A Zn atom (neighbours O at 1.91, 1.97, 2.03, 2.09 and 2.47 Å; nearest metal In at 2.91 Å; 4.85 Å from the defect) at an O vacancy (charge +1; the missing O was bonded to 2 In and 1 Ga; nearest metals In at 1.7 Å, Ga at 1.8 Å, In at 2.5 Å, Ga at 2.9 Å and Zn at 3.0 Å) in amorphous In-Ga-Zn-O (In:Ga:Zn = 2:3:1) was studied in HSE06 on r²SCAN geometries (remark: not checked against measurements; a learned potential made the glass; the isotropic part lacks core polarization; this form is never the stable one in HSE06), where its isotropic ⁶⁷Zn hyperfine coupling constant equals 13.4 MHz, its ⁶⁷Zn hyperfine coupling A_xx (smallest-magnitude principal value) equals 12.5 MHz, its intermediate-magnitude ⁶⁷Zn A-tensor principal component equals 12.7 MHz and its largest-magnitude principal value of the ⁶⁷Zn hyperfine tensor equals 14.8 MHz.